- cobalt silicide (CoSi2) (Fm-3m), free-standing 0.31 nm thick (111) film, 3 atomic layers thick, Si surface and Co subsurface layers on each side, 0.77 Å apart before relaxation: PBEsol on rescaled r²SCAN geometries (remark: this method missed its lab check on elements' work functions) work function Φ 4.91 eV
- adlayer of RhCp on Rh(111), simulation cell of 1.57 nm² in the surface plane: rev-vdW-DF2 (remark: lies above a mixture of thinner and denser layers in rev-vdW-DF2) Φ(θ = 1.3 nm⁻²) 4.25 eV, q_Bader per adsorbate (average, 1.3 nm⁻²) 0.20 e, Φ(θ = 5.1 nm⁻²) 3.92 eV, q_Bader per adsorbate (average, 5.1 nm⁻²) 0.03 e
- Co (P63/mmc), free-standing 0.56 nm diameter [10-10] nanowire, periodic cell containing 10 atoms: RPBE on rescaled PBEsol geometries (remark: this method missed its lab check on elements' work functions) work function Φ 4.06 eV
- PtSi (Pnma), free-standing 1.08 nm thick (010) film, 6 atomic layers: RPBE on rescaled r²SCAN geometries (remark: this method missed its lab check on elements' work functions) work function Φ 4.80 eV
- SiH3 on NiSi(111) with mixed Ni/Si termination, simulation cell of 1.16 nm² in the surface plane: rev-vdW-DF2 Φ(θ = 4.3 nm⁻²) 4.55 eV, q_Bader per adsorbate (average, 4.3 nm⁻²) 0.01 e, Φ(θ = 5.2 nm⁻²) 4.67 eV, q_Bader per adsorbate (average, 5.2 nm⁻²) 0.06 e, Φ(θ = 6.0 nm⁻²) 4.52 eV, q_Bader per adsorbate (average, 6.0 nm⁻²) 0.01 e
- Al-Sc compound Al3Sc (Pm-3m), free-standing 3.07 nm thick (111) film, slab of 13 atomic layers, ordered H adlayer (3.5 atoms/nm²) on the top surface: PBEsol on rescaled r²SCAN geometries (remark: this method missed its lab check on elements' work functions) mean work function φ (upper and lower surfaces) 4.27 eV
- adsorbed CH on the (111) surface of platinum, simulation cell of 1.29 nm² in the surface plane: rev-vdW-DF2 (remark: the surface itself rearranges) Φ(θ = 9.3 nm⁻²) 3.99 eV, q_Bader per adsorbate (average, 9.3 nm⁻²) -0.19 e, Φ(θ = 11.7 nm⁻²) 3.82 eV, q_Bader per adsorbate (average, 11.7 nm⁻²) -0.20 e, Φ(θ = 12.4 nm⁻²) 3.58 eV, q_Bader per adsorbate (average, 12.4 nm⁻²) -0.20 e
- an adlayer of CO on Mo(111), 1.2 nm² cell: rev-vdW-DF2 (remark: the surface itself rearranges) Φ(θ = 19.1 nm⁻²) 5.85 eV, q_Bader per adsorbate (average, 19.1 nm⁻²) -0.66 e
- adsorbed layer of P atoms on Ir(111), simulation cell of 1.03 nm² in the surface plane: rev-vdW-DF2 (remark: the surface itself rearranges; at best metastable in rev-vdW-DF2) Φ(θ = 16.5 nm⁻²) 4.67 eV, q_Bader per adsorbate (average, 16.5 nm⁻²) 0.09 e
- one Y adatom on unsupported graphene with a double vacancy whose 4 dangling bonds are each capped by one H, initial adsorption site, periodic layer of 74 atoms per supercell: r²SCAN+rVV10 work function on the adatom side of the sheet 3.24 eV
- adlayer of CuCp on Al-terminated θ-CuAl2(001), simulation cell of 1.83 nm² in the surface plane: rev-vdW-DF2 (remark: the surface itself rearranges) Φ(θ = 5.5 nm⁻²) 5.15 eV, q_Bader per adsorbate (average, 5.5 nm⁻²) -1.37 e
- Ru (P63/mmc), free-standing 0.68 nm thick (11-20) film, 5-atomic-layer-thick film: r2SCAN meta-GGA (remark: this method missed its lab check on elements' work functions; magnetic here, unlike the bulk, perhaps spuriously) work function Φ 4.36 eV
- Ta (Im-3m), free-standing 3.04 nm thick (110) film, 13-atomic-layer-thick film: RPBE on rescaled r²SCAN geometries (remark: this method missed its lab check on elements' work functions) work function Φ 4.61 eV
- one Fe atom on a substrate-free 1H-NbS2 single layer with an isolated S vacancy in the upper atomic plane of S, landing site when arriving from above, periodic 47-atom sheet: rev-vdW-DF2 work function on the adatom side of the sheet 5.90 eV
- coherently strained Ir on Ag(100), 3 atomic layers: r²SCAN+rVV10 Φ 5.50 eV, d_min(first layer–Ag_sub) 2.85 angstrom, Bader charge q per atom, first atomic layer -0.15 e, absolute value of the Hirshfeld-projected spin moment per atom, top layer 0.00 μ_B, top-layer d-band center, εd − EF -1.77 eV
- CO on CoAl(110) with mixed Al/Co termination, simulation cell of 0.91 nm² in the surface plane: rev-vdW-DF2 (remark: the program warned about an electronic state) Φ(θ = 4.4 nm⁻²) 5.67 eV, q_Bader per adsorbate (average, 4.4 nm⁻²) -0.31 e
- Ni-Al compound NiAl (Pm-3m), free-standing 0.72 nm thick (100) film, 5 atomic layers, Al-terminated on both sides, ordered Cl adlayer of 6.1 atoms/nm² on the top surface: r2SCAN meta-GGA (remark: this method missed its lab check on elements' work functions) mean work function φ (upper and lower surfaces) 4.70 eV
- TaAs (I41md), free-standing 1.76 nm thick (001) film, 12 atomic layers, unlike faces with the top one Ta-terminated: r2SCAN meta-GGA (remark: this method missed its lab check on elements' work functions; magnetic here, unlike the bulk, perhaps spuriously) mean work function φ (upper and lower surfaces) 4.67 eV
- NiSi2 (Fm-3m), free-standing 1.79 nm thick (100) film, 13 atomic layers, both faces Si-terminated: r2SCAN meta-GGA (remark: this method missed its lab check on elements' work functions) work function Φ 4.89 eV
- pseudomorphic Ag on Rh(110), 2 monolayers: r²SCAN+rVV10 (remark: the slab's magnetism may be an artefact) Φ 4.17 eV, d_min(first layer–Rh_sub) 2.80 angstrom, Bader charge q per atom, first atomic layer 0.02 e, absolute value of the Hirshfeld-projected spin moment per atom, top layer 0.00 μ_B, top-layer d-band center, εd − EF -4.31 eV
- adsorbate layer of NH2 on Al3Ti(110) with Al termination, simulation cell of 1.4 nm² in the surface plane: rev-vdW-DF2 (remark: the surface itself rearranges) Φ(θ = 8.6 nm⁻²) 2.47 eV, Φ(θ = 10.0 nm⁻²) 2.44 eV, q_Bader per adsorbate (average, 10.0 nm⁻²) -0.91 e, Φ(θ = 11.4 nm⁻²) 2.37 eV, q_Bader per adsorbate (average, 11.4 nm⁻²) -0.90 e
- coherently strained Al on Fe(100), 2 atomic layers: r²SCAN+rVV10 Φ 4.33 eV, d_min(first layer–Fe_sub) 2.49 angstrom, Bader charge q per atom, first atomic layer 0.96 e, absolute value of the Hirshfeld-projected spin moment per atom, top layer 0.08 μ_B
- bare W(110) slab, inhibitor layer of methanesulfonic acid (bound by MeSO3H → CH3SO3* + ½ H2), 1.48 nm² slab cell, inhibitor loading 0.7 molecules/nm²: r²SCAN+rVV10 Φ 3.95 eV
- pseudomorphic W on Pd(111), 3 monolayers: r²SCAN+rVV10 (remark: the slab's magnetism may be an artefact) Φ 5.46 eV, d_min(first layer–Pd_sub) 2.70 angstrom, Bader charge q per atom, first atomic layer 0.29 e, absolute value of the Hirshfeld-projected spin moment per atom, top layer 0.00 μ_B, top-layer d-band center, εd − EF 0.18 eV